Calculated properties

With PET-MAD-S 1.6 (machine-learned potential), we obtain for a (100)-oriented Ba2ThAg2Se5 surface (space group #12) (t_film = 19.0 Å) a γ_surf of 0.5 J m⁻².

Calculations on a (001)-oriented Au2Ag surface (space group #139) (t_film = 18.4 Å) with r²SCAN yield a γ_surf of 0.9 J m⁻².

With MACE-MPA-0 (machine-learned potential), we obtain for a (11-20)-oriented FeCo5Pd2 surface (space group #156) (t_film = 5.1 Å) a γ_surf of 2.0 J m⁻².

Calculations on a (010)-oriented CaMg3Zn surface (space group #11) (t_film = 4.3 Å) with HSE (remark: doubtful: it includes the strain energy of another functional's geometry) yield a γ_surf of 0.7 J m⁻².

Calculations on a (010)-oriented Ru2CoNiGe4 surface (space group #8) (t_film = 7.5 Å) with PET-OMat-S (machine-learned potential) yield a γ_surf of 1.4 J m⁻².

With HSE, we obtain for a (11-20)-oriented Ba2ZnAl surface (space group #160) (t_film = 8.9 Å) (remark: doubtful: it includes the strain energy of another functional's geometry) a γ_surf of 0.5 J m⁻².

Calculations on a (101)-oriented Sc4ZrRu5 surface (space group #123) (t_film = 12.5 Å) with r2SCAN+rVV10 yield a γ_surf of 2.6 J m⁻².

With r²SCAN, we obtain for a (010)-oriented Ta3MoAs3P surface (space group #8) (t_film = 8.4 Å) a γ_surf of 2.4 J m⁻².

Calculations on the (001) surface of Ti3TaMo8 (space group Immm) (14.3 Å film) with EAM (force field) yield a γ_surf of 2.5 J m⁻².

With r2SCAN+rVV10, we obtain for a (110)-oriented Rh4NiIn5 surface (space group #123) (t_film = 8.8 Å) a γ_surf of 1.5 J m⁻².

With r2SCAN+rVV10, we obtain for a (10-10)-oriented MgPb3S2Se2 surface (space group #166) (t_film = 4.7 Å) (remark: doubtful: it includes the strain energy of another functional's geometry) a γ_surf of 0.4 J m⁻².

Calculations on a (001)-oriented Pd3CuZn surface (space group #63) (t_film = 8.1 Å) with rVV10 (remark: doubtful: it includes the strain energy of another functional's geometry) yield a γ_surf of 1.6 J m⁻².

With MACE-MPA-0 (machine-learned potential), we obtain for the (010) surface of Mg2Ta2O7 (space group P-1) (10.3 Å film) a γ_surf of 0.9 J m⁻².

Calculations on a (100)-oriented LaRuFeP2 surface (space group #119) (t_film = 3.9 Å) with HISS (remark: doubtful: it includes the strain energy of another functional's geometry) yield a γ_surf of 1.1 J m⁻².

With r²SCAN, we obtain for the (0001) surface of PtCu3 (space group P63/mmc) (10.6 Å film) a γ_surf of 1.6 J m⁻².

With GGA-PBEsol, we obtain for a (100)-oriented TaRhNiZn surface (space group #119) (t_film = 5.8 Å) a γ_surf of 2.5 J m⁻².

With DFT-LDA, we obtain for the (110) surface of SrLaCoH6 (space group F-43m) (10.3 Å film) (remark: doubtful: it includes the strain energy of another functional's geometry) a γ_surf of 1.0 J m⁻².

With SevenNet-0 (machine-learned potential), we obtain for a (100)-oriented Pb3SSeTe surface (space group #12) (t_film = 13.0 Å) a γ_surf of 0.2 J m⁻².

With DFT-LDA, we obtain for a (110)-oriented clinopyroxene NaFeGe2O6 surface (t_film = 13.1 Å) (remark: not the ground state; doubtful: it includes the strain energy of another functional's geometry) a γ_surf of 0.8 J m⁻².

With GGA-PBEsol, we obtain for the (010) surface of La6P5S (space group C2/m) (12.6 Å film) a γ_surf of 1.4 J m⁻².

With MACE-MPA-0 (machine-learned potential), we obtain for a (001)-oriented AgBO2 surface (space group #15) (t_film = 3.8 Å) a γ_surf of 0.4 J m⁻².

Calculations on a (100)-oriented YRh2Zn4 surface (space group #136) (t_film = 7.4 Å) with HSE (remark: doubtful: it includes the strain energy of another functional's geometry) yield a γ_surf of 1.5 J m⁻².

Calculations on a (0001)-oriented Ni2InGa2 surface (space group #164) (t_film = 9.7 Å) with r²SCAN yield a γ_surf of 1.5 J m⁻².

Calculations on the (010) surface of CdGePAs (space group Cc) (8.2 Å film) with DFT-LDA (remark: doubtful: it includes the strain energy of another functional's geometry) yield a γ_surf of 0.7 J m⁻².

Calculations on a (110)-oriented RuPt8 surface (space group #139) (t_film = 11.7 Å) with GGA-PBEsol yield a γ_surf of 2.1 J m⁻².

With HSE03, we obtain for a (101)-oriented CaMg5La4 surface (space group #123) (t_film = 15.4 Å) (remark: doubtful: it includes the strain energy of another functional's geometry) a γ_surf of 0.8 J m⁻².

With GGA-PBEsol, we obtain for a (010)-oriented Ca2PF surface (space group #59) (t_film = 4.2 Å) a γ_surf of 0.7 J m⁻².

With DFT-LDA, we obtain for a (10-10)-oriented MgSc3In2 surface (space group #164) (t_film = 12.9 Å) (remark: doubtful: it includes the strain energy of another functional's geometry) a γ_surf of 1.4 J m⁻².

With HSE, we obtain for a (100)-oriented BaCu2P2 surface (space group #129) (t_film = 8.5 Å) (remark: doubtful: it includes the strain energy of another functional's geometry) a γ_surf of 0.7 J m⁻².

With PET-MAD-S 1.6 (machine-learned potential), we obtain for a (110)-oriented NaTaN2 surface (space group #122) (t_film = 15.0 Å) a γ_surf of 1.9 J m⁻².

Calculations on a (100)-oriented ZrAg2 surface (space group #139) (t_film = 8.8 Å) with HSE (remark: doubtful: it includes the strain energy of another functional's geometry) yield a γ_surf of 1.6 J m⁻².

With HISS, we obtain for the (001) surface of BaSrGe3 (space group Cmcm) (10.5 Å film) (remark: doubtful: it includes the strain energy of another functional's geometry) a γ_surf of 0.5 J m⁻².